Computed values

With DFT-r2SCAN, we obtain for In<sub>3</sub>As<sub>2</sub>Sb (P-3m1) (+2.4% uniaxial strain along [0001], other dimensions held) a density of states within about 0.2 eV of the Fermi level of 0.450 states/eV per atom, an energy relative to the unstrained cell of 4.119 meV/atom and a uniaxial stress, positive in tension of 2.214 GPa. With DFT-PBEsol, we obtain for CdSbP (R3m) a density of states within about 0.2 eV of the Fermi level of 0.364 states/eV per atom and a mean Fermi velocity of 8.615 10⁵ m/s. Calculations on NiFe2TiO6 (R3) with DFT-PBEsol yield a density of states within about 0.2 eV of the Fermi level of 0.514 states/eV per atom, a spin polarisation near the Fermi level of -94.55 %, a shear modulus (Hill average) of 76.32 GPa, a Young's modulus (Hill average) of 205.0 GPa, an elastic constant C11 of 325.1 GPa and an elastic constant C12 of 157.4 GPa. Calculations on SrAu<sub>2</sub>Sn<sub>2</sub> (P4/nmm) with PBEsol+D3(BJ) (remark: doubtful) yield a density of states within about 0.2 eV of the Fermi level of 0.400 states/eV per atom. With DFT-PBEsol, we obtain for ordered W<sub>0.5</sub>Mo<sub>0.5</sub>O<sub>3</sub> (P4/mmm) (at 2.5 GPa) a density of states within about 0.2 eV of the Fermi level of 0.180 states/eV per atom. With MS-B86bl, we obtain for Ti<sub>5</sub>Mo<sub>3</sub> (P4/mmm) (-2.25% uniaxial strain along [001], other dimensions held) a density of states within about 0.2 eV of the Fermi level of 1.524 states/eV per atom. Calculations on Ni<sub>3</sub>Ag<sub>2</sub>Cu<sub>2</sub> (C2/m) (on the lattice of Pd3Ag2Cu2) with DFT-PBEsol yield a density of states within about 0.2 eV of the Fermi level of 1.203 states/eV per atom, a spin polarisation near the Fermi level of -39.80 %, a shear modulus (Hill average) of 29.19 GPa, a Young's modulus (Hill average) of 77.33 GPa, a largest spin moment on one atom of 0.197 μB and a Poisson's ratio (Hill average) of 0.324. With DFT-r2SCAN, we obtain for YPb<sub>3</sub> (Pm-3m) (remark: doubtful) a density of states within about 0.2 eV of the Fermi level of 0.516 states/eV per atom and a mean Fermi velocity of 6.388 10⁵ m/s.